reaction TiHCpCl2* → TiCpCl2* + H* on Al-terminated γ-TiAl(110) by harmonic transition-state theory on rev-vdW-DF2 (remark: this method missed its lab check on barriers; no saddle was found on the path) -> log10 of the forward rate constant in s⁻¹ (200 °C) 13.0, log10 of the forward rate constant in s⁻¹ (300 °C) 13.1, log10 of the forward rate constant in s⁻¹ (400 °C) 13.1, log10 of the backward rate constant in s⁻¹ (300 °C, per site at unit coverages) 10.9
gaseous Mo(tBu)Cl5⁺, doublet, rearranged, cation of: (tert-butyl)pentachloromolybdenum by ωB97X-D3(BJ) -> shortest Mo-Cl distance 2.186 Å
gas-phase ion-pair formation e⁻ + Sb(SiMe3)2 → Sb(SiMe3)⁻ + SiMe3⁺ + e⁻ by r2SCAN-D4//ωB97X-D3(BJ) (remark: not checked against measurements) -> thermochemical threshold energy at 0 K 7.21 eV
a 6-atom Ti cluster on bare cubic TaN(100), distorted by PBEsol (remark: a soft, vacancy-free slab, unlike the real crystal; the same calculation in r2SCAN+rVV10 missed its lab check; reactions weren't searched for, so a lower one may exist) -> energy of a form that breaks surface bonds, relative to the lowest intact form -0.97 eV
adsorbed SiBr on silicon-terminated MoSi2(10-11) (hexagonal polymorph) by r2SCAN+rVV10//rev-vdW-DF2 (remark: the same calculation in rev-vdW-DF2 missed its lab check) -> formation energy (against SiH4(g), HBr(g) and H2(g)) -1.83 eV
two H trapped at one O vacancy in amorphous In2O3, site average, EF at the conduction-band edge, referenced to ½O2 and ½H2 by HSE06 (remark: a learned potential made the glass; not checked against measurements) -> formation energy (charge +2) 1.46 eV, formation energy (charge 0) 3.87 eV
aqueous conversion of [Ni(C6H6NO6)(H2O)2]⁻ (octahedral, triplet, ligand bound by 1 amine N and 3 carboxyl O) to [Ni(C6H6NO6)(H2O)]⁻ (square pyramidal, triplet, ligand bound by 1 amine N and 3 carboxyl O), balanced by liquid water; ligand, in any protonation state: nitrilotriacetate by r2SCAN-D4/SMD//B3LYP-D4 with no outer waters (remark: not checked against measurements) -> standard Gibbs energy change at 25 °C 20.3 kJ/mol
TiN(111) with a full O layer on the sites of the next N layer and one third of the O terminated by H, versus amorphous SiO2 (4.1 OH/nm²), initial uptake of MoOCl4 with no inhibitor, p_precursor = 10 Pa by transition-state theory on r2SCAN+rVV10 (no better than guessing on published processes) (remark: this method missed its lab check on sticking probabilities; first steps on ideal surfaces, not a film's selectivity; one patch of a glass that a learned potential made; the slab has a lower form; this approach missed its lab check on selectivity) -> log10 of the uptake rate on oxidised TiN over that on SiO2 (250 °C) 1.2, log10 of the uptake rate on oxidised TiN over that on SiO2 (400 °C) 1.8, log10 of the uptake rate on oxidised TiN over that on SiO2 (550 °C) 2.3
RuAl(110) (clean surface), C atom (in C6H18N3Sn; bonded to 3 H and N; C-N 1.47 Å) of reacted Sn(NMe2)4 (split into C6H18N3Sn (on Al and Ru) and C2H6N (on Al and Ru)), at a coverage of 1.00/nm² by RPBE ΔSCF on r2SCAN+rVV10 geometries (remark: its lab check passed, but had no case like this; other products may be lower) -> core-level C 1s binding energy (from the Fermi level, calibrated to one measured line) 285.15 eV
polar orthorhombic ZrO2 (space group 29) with cation-site Al at 12.5% and compensating O vacancies on 3.12% of the O sublattice, cell and ions relaxed to zero stress, single Zr28Al4O62 SQS cell by r2SCAN+rVV10 (remark: not checked against measurements; the polar phase is strongly distorted) -> lattice constant a 5.243 Å, lattice constant b 5.027 Å, lattice constant c 5.060 Å
pseudomorphic Pd on bare TaC(100) by r2SCAN+rVV10 -> biaxial misfit strain (positive if stretched) (against its own fcc (100)) 14.5 %, biaxial misfit strain (positive if stretched) (against bcc (100) at the same volume per atom) 2.0 %
a-InGaZnO4 (cooling rate 270 K/ps), O atom (bonded to 2 In and 1 Zn; 3.29 Å from the defect) at an O vacancy holding one H (charge +1; as H on metal; the missing O was bonded to 1 In, 1 Ga and 1 Zn; nearest metals Ga at 1.8 Å, Zn at 1.9 Å, In at 2.2 Å, Zn at 3.2 Å and Ga at 3.2 Å) by r²SCAN (remark: not checked against measurements; a learned potential made the glass; without the cell's charged background, about 0.2 eV higher per unit of positive charge; with the core hole its sign may differ) -> initial-state O 1s binding-energy shift (relative to its element's mean in the defect-free film) -0.13 eV, initial-state O 1s binding-energy shift (relative to the same atom without the defect) 0.06 eV
the gas-phase reaction InCl2(NHEt) → InCl2 + NHEt by ωB97M-V//PBE0-D3(BJ) (remark: not checked against measurements) -> bond dissociation enthalpy at 298 K 259.3 kJ/mol, Gibbs energy of reaction at 298 K and 1 bar 208 kJ/mol, Gibbs energy of reaction at 500 K and 1 bar 170 kJ/mol, Gibbs energy of reaction at 700 K and 1 bar 133 kJ/mol
amorphous SiO2 with 4.1×10¹⁴ OH/cm², tetrakis(dimethylamido)hafnium adsorbed on a full inhibitor layer of butylphosphonic acid (bound by BuPO3H2 + OH* → PC4H10O3* + H2O; 3.4 per nm²), less one molecule per cell,, A = 1.45 nm² per cell by transition-state theory on r2SCAN+rVV10 (remark: not checked against measurements; one patch of a glass that a learned potential made; the slab has a lower form; with estimated vibrations) -> Arrhenius activation energy of molecular desorption (250 °C) 1.27 eV, log10 of the prefactor of molecular desorption in s⁻¹ (250 °C) 22.3, log10 of the rate constant of molecular desorption in s⁻¹ (150 °C) 7.1, log10 of the rate constant of molecular desorption in s⁻¹ (250 °C) 10.0, log10 of the rate constant of molecular desorption in s⁻¹ (350 °C) 12.0
hexagonal Si3N4 (P6_3/m, hexagonal), β-Si3N4-type lattice, compressed along [2-1-10], other strains unconstrained by r²SCAN (remark: the structure may change to another form before the highest stress) -> transverse strain (along [0001], at 25.5% compressive strain) 8.6 %
amorphous oxide with a metal composition of In:Ga:Zn = 3:1:1, In atom (with a share of the trapped electrons; neighbours O at 2.04, 2.06, 2.17 and 2.36 Å; nearest metal Ga at 2.66 Å; 1.77 Å from the defect) at an O vacancy (charge 0; the missing O was bonded to 3 In and 1 Ga; nearest metals Ga at 1.6 Å, In at 1.8 Å, In at 2.4 Å, In at 2.7 Å and In at 3.4 Å) by LAK on r2SCAN geometries (remark: such values missed their lab check, which had only other elements; a learned potential made the glass) -> quadrupole coupling C_Q of ¹¹⁵In -225 MHz, field-gradient asymmetry η 0.61
vitreous Nb2O5, one H2 molecule, at the bottleneck of one simulation cell, within a ring of 5 Nb and 5 O, centered 1.75 Å from the nearest atom of the unperturbed glass, shortest contact H···O 2.12 Å by r2SCAN+rVV10 (remark: not checked against measurements; a learned potential made the glass) -> barrier to permeation (highest point of the easiest path through the glass, relative to the free gas) 0.99 eV, barrier to diffusion (highest point of the easiest path through the glass, relative to the lowest site) 1.14 eV, zero-point correction to the barrier to permeation 0.15 eV
Mo3CoB3 (Cmcm), r2SCAN structure, axes a < b < c by LAK + Boltzmann transport with a constant mean free path (remark: the same calculation in r2SCAN missed its lab check; a component's sign depends on the scattering that is assumed) -> ordinary weak-field Hall coefficient at 295 K (negative if electron-like) (field along a) 0.931 ×10⁻¹⁰ m³/C, ordinary weak-field Hall coefficient at 295 K (negative if electron-like) (field along b) -0.117 ×10⁻¹⁰ m³/C, ordinary weak-field Hall coefficient at 295 K (negative if electron-like) (field along c) -3.07 ×10⁻¹⁰ m³/C, ordinary weak-field Hall coefficient at 295 K (negative if electron-like) (averaged over directions) -0.751 ×10⁻¹⁰ m³/C
AlMe3 adsorbed on Ge(110), with one H on each top Ge atom, coverage 0.74 per nm², intact by r2SCAN+rVV10 (remark: not checked against measurements) -> adsorption energy (against half a free Al2Me6 molecule) 0.08 eV
cubic Cu (Fm-3m, cubic), (111) cleavage with Mg replacing Cu atoms at the fracture plane, magnesium sheet concentration 4.52/nm², equivalent to 1 in every 4 primitive planar cells, neutral supercell, split at an interlayer distance of 2.06 Å and then relaxed, Mg on the exposed face by r²SCAN -> work function (of the face with Mg) 4.04 eV
HfF4 (100) surface, reaction Hf* + 4 F* + TMEDA(g) → Hf vacancy + HfF4(TMEDA)(g) (TMEDA = tetramethylethylenediamine) at a top Hf atom (originally bonded to 6 F), surface area of 1.52 nm² per cell by r2SCAN+rVV10 (remark: not checked against measurements) -> overall reaction energy per atom removed 1.49 eV
single Ru adatom on the W(110) surface whose outermost layer is one-quarter Cr by PBEsol (remark: the same calculation in r2SCAN+rVV10 missed its lab check on metal adatoms; the added element's arrangement is assumed) -> adsorption energy from the free atom (negative if bound) -7.779 eV
CH2C(O)CC(C)O adsorbed on Mo(321) by rev-vdW-DF2 -> net Bader charge on the adsorbate -2.97 e, work function change on adsorption (one adsorbate per 1.11 nm²) 0.14 eV, highest harmonic wavenumber of the adsorbate 3010 cm-1
amorphous oxide with a metal composition of In:Ga:Zn = 2:1:2, O atom (bonded to 3 In; 3.23 Å from the defect) at an O vacancy holding one H (charge -1; as H on metal; the missing O was bonded to 2 In, 1 Ga and 1 Zn; nearest metals Zn at 1.9 Å, In at 2.0 Å, In at 2.5 Å, Ga at 2.6 Å and Zn at 3.2 Å) by r²SCAN (remark: not checked against measurements; a learned potential made the glass; metals trap two of the electrons, and in HSE06 such forms are almost never as stable as charge +1; without the cell's charged background, about 0.2 eV higher per unit of positive charge; with the core hole its sign may differ) -> initial-state O 1s binding-energy shift (relative to its element's mean in the defect-free film) -0.19 eV, initial-state O 1s binding-energy shift (relative to the same atom without the defect) 0.19 eV
atomic Cl adsorbed on AlN(10-10), with one OH on each top Al and one H on each top N, coverage 1.08 per nm² by r2SCAN+rVV10 (remark: the surface is metastable, as it has a lower form) -> net Bader charge on the adsorbate -0.28 e, vacuum level shift on adsorption 0.45 eV, magnitude of the adsorbate's Hirshfeld spin moment 0.64 μB
gaseous Zn(NHMe)2⁻, doublet, anion of: bis(methylamido)zinc by ωB97X-D3(BJ) (remark: the ion is at best metastable) -> zero-point energy 2.840 eV
electron-impact ion-pair formation of Zr⁺ and F⁻ from gas-phase ZrF by CCSD(T)//ωB97X-D3(BJ) (remark: not checked against measurements; a ground state's spin is unsure; an atom's spin-orbit lowering may be too small) -> thermochemical threshold energy at 0 K 9.72 eV
orthorhombic TiSi2 (Fddd, orthorhombic), titanium atoms randomly occupying silicon lattice sites, 4% of Si sites, equivalent to 2.9 per 100 total lattice sites, no thermal vibrations, isotropic average by PBEsol + Kubo-Greenwood (remark: not checked against measurements) -> residual resistivity 72.8 μΩ cm, residual resistivity per defect concentration 25 μΩ cm per % of sites
amorphous HfO2 with 6.7×10¹⁴ OH/cm², reaction [CH3O3S]* + HfCp(NMe2)3 → NMe2* + [CH3O3S]Hf(C5H5)(NMe2)2* (HfCp(NMe2)3 = (cyclopentadienyl)tris(dimethylamido)hafnium) at a full inhibitor layer of methanesulfonic acid (bound by MeSO3H + OH* → CH3SO3* + H2O; 4.2 per nm²), less one molecule per cell,, A = 1.19 nm² per cell by rev-vdW-DF2//r2SCAN+rVV10 (remark: not checked against measurements; one patch of a glass that a learned potential made; the reference layer relaxed to a lower form) -> reaction energy (from the separated reactants to the adsorbed products) -0.24 eV
gas-phase protolysis Cu(iPr-amd) + CH3OH → Cu(CH3O) + HiPr-amd, HiPr-amd: N,N'-diisopropylacetamidine, iPr-amd: N,N'-diisopropylacetamidinate by ωB97M-V//ωB97X-D3(BJ) -> Eckart tunneling factor at the highest transition state (100 °C) 1, Eckart tunneling factor at the highest transition state (200 °C) 1, Eckart tunneling factor at the highest transition state (300 °C) 1, Eckart tunneling factor at the highest transition state (400 °C) 1
reaction Ni(cyclo[CCHCHCHCH])(Cp)* → Ni(Cp)* + cyclo[CCHCHCHCH]* on Si-terminated NiSi2(111) by harmonic transition-state theory on RPBE//rev-vdW-DF2 -> log10 of the forward rate constant in s⁻¹ (200 °C) 7.1, log10 of the forward rate constant in s⁻¹ (300 °C) 8.0, log10 of the forward rate constant in s⁻¹ (400 °C) 8.6, log10 of the backward rate constant in s⁻¹ (300 °C, per site at unit coverages) 3.5
the gas-phase oxidative addition Co(CH2CHCH2)(CO)2 + H2O → CoH(CH2CHCH2)(OH)(CO)2 by CCSD(T)//ωB97X-D3(BJ) (remark: the same calculation in ωB97M-V missed its lab check on activation energies; a large T1 diagnostic; its basis overbinds saddles with such heavy atoms, so the barrier is probably too low) -> activation enthalpy at 298 K (from separated reactants, singlet path) 131.3 kJ/mol